{"formula": "Hf6Ta4AlGaC4", "sg": "Cm", "xc": "PBEsol", "enthalpy of formation [eV/atom]": -0.54}
{"formula": "calcium fluorotitanate", "sg": "R-3", "case": "vanadium on the titanium site, substituted fraction x = 1/4", "xc": "PBEsol", "maximum atom-resolved spin moment [Bohr magnetons]": 0.949}
{"formula": "CaHfNi2", "sg": "P4/mmm", "case": "cadmium on the calcium site (Cd_Ca), 25% Cd doping", "xc": "SCAN", "density of electronic states g(E) within roughly 0.4 eV on either side of the Fermi level [states/eV per atom]": 0.578}
{"formula": "In2Ga5P2As5", "sg": "Imm2", "case": "neutral As vacancy (site 3 of 5), 28-atom cell", "xc": "HSE06", "calculated max. energy gap near E_F [eV]": 0.515, "calculated ε(lowest unoccupied) − ε(highest occupied) [eV]": 0.000}
{"formula": "titanium trialuminide", "case": "(111) film, ca. 9 Å thick, outermost aluminum exchanged for iridium", "xc": "v2-sregTM", "calculated band gap [eV]": 0.00}
{"formula": "MgNi2Sb", "sg": "Fm-3m", "case": "(110) surface, 6.5 Å film", "xc": "HSE06", "calculated band gap [eV]": 0.00}
{"formula": "Au6In2Sn", "sg": "C2/m", "xc": "HSE06", "density of electronic states g(E) within roughly 0.4 eV on either side of the Fermi level [states/eV per atom]": 0.289}
{"formula": "CsRbPdSe2", "sg": "Imm2", "xc": "DD-r2SCANH", "calculated max. energy gap near E_F [eV]": 2.231, "calculated ε(lowest unoccupied) − ε(highest occupied) [eV]": 2.231}
{"formula": "KCuH2", "sg": "C2/m", "case": "Ag substituting for Cu, 1 in 8", "xc": "PBEsol", "calculated max. energy gap near E_F [eV]": 1.126, "calculated ε(lowest unoccupied) − ε(highest occupied) [eV]": 1.126}
{"formula": "(110)-oriented BaCuSn surface", "sg": "C2/m", "case": "12.4 Å thin film", "xc": "PBEsol", "⟨d_NN⟩ [angstrom]": 2.744, "distance between the top and bottom atomic planes of the slab [angstrom]": 11.18, "shortest nearest-neighbor distance [angstrom]": 2.427}
{"formula": "barium monosilicide", "sg": "Pnma", "case": "neutral vacant barium site (Va_Ba), supercell size: 32 atoms", "xc": "r2SCAN", "mean outward relaxation of the nearest neighbours around the defect [angstrom]": 0.084, "displacement d_max of the most displaced host atom [angstrom]": 0.158}
{"formula": "Ti3IrCo2", "sg": "P-3m1", "case": "Mn substituting for Co (site 2 of 3), 1 in 12", "xc": "r2SCAN", "substitutional energy [eV]": 0.29}